Calculated properties

We ran r2SCAN on Cr4TaN5 [P-6m2] and found that its conduction-band density of states effective mass is 2.37 mₑ, its minimum directional electron effective mass is 0.65 mₑ, its maximum directional electron effective mass is 3.26 mₑ, its energy separation to the next conduction band at the CBM is 0.02 eV, its hole density-of-states effective mass is 0.50 mₑ and its minimum eigenvalue of the hole effective-mass tensor is 0.26 mₑ.

We ran r²SCAN+rVV10 on Hg4H2ClF2 [P-1] and found that its mean atomic volume is 19.5 A^3/atom.

We ran r2SCAN on TiNb2 [C2/m] and found that its net magnetic moment μ is 0.00 μ_B/atom.

We ran r²SCAN+rVV10 on LiLaTe2 [P21/c] and found that its crystallographic density Dx is 5.57 g/cc, its E_hull (compound itself excluded from the hull) is 24 meV/atom and its cohesive energy per atom is 4.31 eV per atom.

We ran r2SCAN on Hg2AuTaF6 [P-31m, trigonal] and found that its net magnetic moment μ is 0.00 μ_B/atom.

We ran r²SCAN+rVV10 on Pd2SCl2 [I41/amd, tetragonal] and found that its computed Kane energy EP of the lowest direct interband transition is 0.05 eV and its computed energy of the absorption threshold above the fundamental gap is 0.29 eV.

We ran r2SCAN on SrPd3H2 [R-3m, rhombohedral] and found that its mean atomic volume is 14.2 A^3/atom.

When TiMnAs [Pnma, orthorhombic] is calculated with r²SCAN, from the Fermi surface, the average plasma frequency is 1.84 eV.

We ran r2SCAN on Cs8Ta7SbF48 [R3] and found that its net magnetic moment μ is 0.00 μ_B/atom.

When RbBH4 [P42/nmc, tetragonal] is calculated with r2SCAN, the mean atomic volume is 13.8 A^3/atom.

We ran r2SCAN on SrNi2Si [Pmmn] and found that its width of the energy window where the principal components of Re ε differ in sign is 0.32 eV, its chroma C* is 7, its CIELAB L* is 78, its a* is 1, its CIELAB yellow-blue coordinate b* is 7 and its minimum plasma energy over polarizations is 1.08 eV.

We ran r2SCAN on PbPd2Te6 [P-3m1] and found that its crystallographic density Dx is 7.96 g/cc, its cohesive energy per atom is 2.99 eV per atom and its total density of states (TDOS) at EF is 0.452 per eV per atom.

We ran r2SCAN on half-Heusler LiMgAs and found that its formation enthalpy is -0.89 eV per atom.

When InNb2HTe4 [R3m, rhombohedral] is calculated with PBE, the crystallographic density Dx is 6.60 g/cc, the E_hull (compound itself excluded from the hull) is 6 meV/atom, the cohesive energy per atom is 3.91 eV per atom and the total density of states (TDOS) at EF is 0.38 per eV per atom.

When Ge2TeSe [R3m] is calculated with r²SCAN with independent particles and G0W0's gap, the independent-particle electronic dielectric constant is 18.65, the variation of the optical absorption onset with polarisation is 0.00 eV and the theoretical maximum solar cell efficiency for a film 500 nm thick is 11.2 %.

We ran r²SCAN+rVV10 on KMg2BiTe [I4mm, tetragonal] (temperature: 300) and found that its maximum directional lattice thermal conductivity at room temperature from the Boltzmann transport equation with r2SCAN is 1.68 W m-1 K-1, its lattice contribution to the thermal conductivity along the least conducting axis at room temperature, calculated by solving the BTE with the r²SCAN functional is 0.61 W m-1 K-1, its r2SCAN Boltzmann-transport lattice thermal conductivity anisotropy (highest/lowest direction) at room temperature is 2.75, its direction-averaged phonon thermal conductivity of the isotopically pure crystal at room temperature from the Boltzmann transport equation with r2SCAN is 1.36 W m-1 K-1, its proportion of κL due to wave-like phonon tunnelling at room temperature (Boltzmann equation, r2SCAN) is 6 % and its relative weight of four-phonon processes in the scattering of heat-conducting phonons at room temperature (r2SCAN Boltzmann transport) is 18 %.

We ran r²SCAN, of the electrons alone, at long wavelengths on CsN3 [C2/m] and found that its index of refraction (n) is 1.620 and its linear birefringence is 0.354.

We ran r²SCAN+rVV10 on BeAs2 [I4122] and found that its mean atomic volume is 17.9 A^3/atom.

We ran an independent-particle absorption spectrum (r²SCAN+rVV10, shifted to G0W0's gap) on Al2WO6 [P312] and found that its Vd is 26.4, its variation of the optical absorption onset with polarisation is 0.19 eV, its theoretical maximum solar cell efficiency for a film 500 nm thick is 0.0 %, its α at λ = 230 nm is 64.48 per μm, its Δn at 230 nm is 0.403 and its real part of the complex refractive index at 230 nm is 2.84.

We ran linear response in PBEsol on Ti3MoC4 [R-3m, rhombohedral] and found that its λep is 0.68.

When NiGeS [R3, rhombohedral] is calculated with r2SCAN, the mean atomic volume is 14.8 A^3/atom.

We ran r²SCAN+D4 on AgHg2AsCl2 [I-42d, tetragonal] and found that its computed band gap is 0.89 eV.

We ran r2SCAN on Sr2Ti2O5 [P4/mmm, tetragonal] and found that its maximum local magnetic moment is 0.21 μB, its magnetisation μ0M is 0.04 T and its spin polarization ratio at the Fermi energy (absolute value) is 56 %.

When Ti2Ir2ZnSn2 [P-4m2, tetragonal] is calculated with r²SCAN with independent particles and HSE06's gap, the theoretical maximum solar cell efficiency for a film 30 nm thick is 4.9 %.